{"formula": "CuO₄Sn₃", "sg": "P4mm", "xc": "LDA", "electronic density of states near the Fermi level (within about 0.4 eV) [states/eV per atom]": 0.197}
{"formula": "CoPtCu5", "sg": "Cm", "case": "(010) surface, 6.5 Å film", "xc": "PBEsol", "average nearest-neighbor distance [angstrom]": 2.430, "extent of the slab's atomic coordinates along the surface normal [angstrom]": 5.184, "minimum atomic pair distance r_min [angstrom]": 2.282}
{"formula": "GeN₄Si₂", "sg": "Cc", "case": "neutral vacant Ge site, 28-atom simulation cell", "xc": "PBEsol", "theoretical width of the largest electronic gap close to EF [eV]": 2.758, "theoretical highest occupied to lowest unoccupied eigenvalue gap [eV]": 0.000}
{"formula": "indium phosphide", "case": "(110)-oriented slab, around 8 angstroms thick, outermost phosphorus swapped out for antimony", "xc": "PBEsol", "E_vac − E_VBM [eV]": 4.3}
{"formula": "VNbC2", "sg": "P4/mmm", "case": "(110) surface, 4.4 Å film", "xc": "PBE", "vacuum work function [eV]": 3.6}
{"formula": "diamond-cubic Ge", "sg": "Fd-3m", "case": "(001) surface, 4.3 Å film, hydrogen-capped", "xc": "PBE", "nucleus-to-nucleus film thickness excluding hydrogen atoms [angstrom]": 2.780, "shortest distance between non-H atoms [angstrom]": 2.467}
{"formula": "strontium digermanide(112̄0) surface", "sg": "P3̄m1", "case": "8.4 Å thick", "xc": "r²SCAN", "E_surf [J/m2]": 0.7}
{"formula": "beta-K2SO4-type barium orthosilicate", "case": "neutral vacant O site (site 1 of 3), 28-atom simulation cell", "xc": "PBE0@PBE", "theoretical width of the largest electronic gap close to EF [eV]": 4.009, "theoretical highest occupied to lowest unoccupied eigenvalue gap [eV]": 4.009}
{"formula": "Al₄Ga₃InN₈", "sg": "Pm", "case": "neutral Ga on the Al site (site 1 of 4), 32-atom simulation cell", "xc": "HSE06@PBE", "theoretical width of the largest electronic gap close to EF [eV]": 3.412, "theoretical highest occupied to lowest unoccupied eigenvalue gap [eV]": 3.412}
{"formula": "AlGaN₂", "sg": "P3m1", "case": "neutral vacant Al site (site 1 of 3), vs. pure elements, 48 atoms/cell", "xc": "PBEsol", "formation energy [eV]": 9.1}
{"formula": "Al₃GaInN₅", "sg": "R3m", "case": "Hg substitutional on In, 1 in every 4 substituted", "xc": "PBE", "remark": "doubtful", "net spin magnetic moment per cell [μB]": 1}
{"formula": "CNTaV", "sg": "Cm", "xc": "MACE-MPA-0 (machine-learned potential)", "incompressibility [GPa]": 301}